Calculations on a thin film exposing the (111) face of MoW (about 7 Å thick, with Ta for the outermost W) with HISS yield a density of states within about 0.2 eV of the Fermi level of 0.405 states/eV per atom.

With r2SCAN, we obtain for GaPtLa2 (P2_1/m) a density of states within about 0.2 eV of the Fermi level of 0.819 states/eV per atom.

With PBEsol, we obtain for a thin film exposing the (100) face of AgPdCaSi2 (about 10 Å thick, with Cd for the outermost Ag) a density of states within about 0.2 eV of the Fermi level of 0.455 states/eV per atom.

Calculations on the (110) face of Al5Ni2Co2Rh (P4/mmm) (6.1 Å film) with PBEsol yield a density of states within about 0.2 eV of the Fermi level of 0.624 states/eV per atom and a largest spin moment on one atom of 0.202 μB.

Calculations on the (001) face of filled beta-Mn-type Pd2Mo3N (8.5 Å film) with HSE03 yield a density of states within about 0.2 eV of the Fermi level of 0.601 states/eV per atom.

With PBEsol, we obtain for the (100) face of Sc5GeSe5 (C2/m) (17.1 Å film) a density of states within about 0.2 eV of the Fermi level of 0.312 states/eV per atom.

Calculations on the (10-10) surface of TiNiGa (P-62m) (17.4 Å film) with PBEsol yield a density of states within about 0.2 eV of the Fermi level of 0.780 states/eV per atom.

Calculations on the (110) face of Cu2ScMg (Fm-3m) (8.9 Å film) with r2SCAN+D3(BJ) yield a density of states within about 0.2 eV of the Fermi level of 0.687 states/eV per atom.

With PBEsol, we obtain for the (100) face of In4GeS3 (I4/mmm) (5.6 Å film) (remark: doubtful) a density of states within about 0.2 eV of the Fermi level of 0.252 states/eV per atom.

Calculations on the (100) surface of V7Cr (I4/mmm) (10.4 Å film) with PBEsol yield a density of states within about 0.2 eV of the Fermi level of 1.503 states/eV per atom.

With HSE06, we obtain for the (100) surface of LaRhNiSnSb (P4/nmm) (4.4 Å film) a density of states within about 0.2 eV of the Fermi level of 0.491 states/eV per atom.

Calculations on VZrHfN3 (Imm2) with r2SCAN yield a density of states within about 0.2 eV of the Fermi level of 0.234 states/eV per atom, a spin polarisation near the Fermi level of 1.03 % and a largest spin moment on one atom of 1.984 μB.

Calculations on the (100) face of PtZnCaGe2 (I-4m2) (6.2 Å film) with PBEsol (remark: doubtful) yield a density of states within about 0.2 eV of the Fermi level of 0.425 states/eV per atom.

With vdW-DF2, we obtain for Ir2B3 (P6_3/mmc) a density of states within about 0.2 eV of the Fermi level of 0.224 states/eV per atom.

With r2SCAN, we obtain for the (10-10) face of CoFeSi (P-62m) (20.3 Å film) a density of states within about 0.2 eV of the Fermi level of 0.491 states/eV per atom, a spin polarisation near the Fermi level of -49.54 % and a largest spin moment on one atom of 2.852 μB.

With TM, we obtain for CuPd2Sc3 (P4/mmm) a density of states within about 0.2 eV of the Fermi level of 0.669 states/eV per atom.

With LDA, we obtain for the (0001) surface of CrAl3 (P63/mmc) (4.5 Å film) a density of states within about 0.2 eV of the Fermi level of 0.480 states/eV per atom and a largest spin moment on one atom of 0.000 μB.

Calculations on the (001) surface of Ti2Ni3 (Cmcm) (8.5 Å film) with BEEF-vdW yield a density of states within about 0.2 eV of the Fermi level of 0.862 states/eV per atom.

Calculations on a (100) film of Sc2ZrIn (about 13 Å thick ({110} on the underlying tetragonal axes)) with LDA yield a density of states within about 0.2 eV of the Fermi level of 1.504 states/eV per atom.

Calculations on MgLaNi2Ga2 (P-3m1) with HSE06 yield a density of states within about 0.2 eV of the Fermi level of 0.452 states/eV per atom.

With r2SCAN+rVV10, we obtain for the (100) surface of ZrTiGeSi3 (C2) (6.5 Å film) a density of states within about 0.2 eV of the Fermi level of 0.545 states/eV per atom.

With PBEsol, we obtain for a thin film exposing the (001) face of TiErGe (about 8 Å thick, with Y for the outermost Er) a density of states within about 0.2 eV of the Fermi level of 0.824 states/eV per atom.

With v2-sregTM, we obtain for Cr8Mo (I4/mmm) a density of states within about 0.2 eV of the Fermi level of 0.667 states/eV per atom.

Calculations on Cu4Au (I4/m) with r2SCAN yield a density of states within about 0.2 eV of the Fermi level of 0.283 states/eV per atom.